First-principles data

[r2SCAN with HSE06 band edges] 3C-SiC (F-43m), Zr on C's site: lowest stable charge = 0.00 e
[DD-RSH-CAM] ferroelectric LiNbO₃, W at an interstitial site (remark: a lower state may be missing; a further charge may be stable; this method missed its lab check): lowest stable charge = 0.00 e
[DD-RSH-CAM] beta-Si3N4 (P63/m), In on Si's site (remark: a lower state may be missing; the carriers may be the host's own; a charge may not be stable; a further charge may be stable; this method missed its lab check): lowest stable charge = -3 e
[HSE06] 2H-MoS₂, substitutional Pt on the Mo site (remark: a charge may not be stable): lowest stable charge = -2 e
[HSE06] monoclinic Al₇BN₈ (Cm), substitutional In on the Al site, ordered compound, not a random alloy, Wyckoff site 4b, 4 × N at d_avg = 1.90 Å (remark: a charge may not be stable; the carriers may be the host's own): lowest stable charge = -2 e
[DD-RSH-CAM] Si2CN4 (Aea2), Gd on Si's site (remark: a further charge may be stable; this method missed its lab check): lowest stable charge = -1 e
[DD-RSH-CAM] cubic ZnTe (F4̄3m), substitutional Hf on the Zn site (remark: a charge may not be stable): lowest stable charge = -2 e
[HSE06] o-HfO₂ (Pca2₁), Au at an interstitial site (remark: a lower state may be missing; the carriers may be the host's own; a further charge may be stable; this method missed its lab check): lowest stable charge = -1 e
[r2SCAN with HSE06 band edges] HfZrO4 (P21), B on Hf's site, an ordered alloy (remark: a further charge may be stable; this method missed its lab check): lowest stable charge = -1 e
[HSE06] C-type Y₂O₃, substitutional Cl on the O site (remark: a lower state may be missing; the carriers may be the host's own; a charge may not be stable; a further charge may be stable; this method missed its lab check): lowest stable charge = -1 e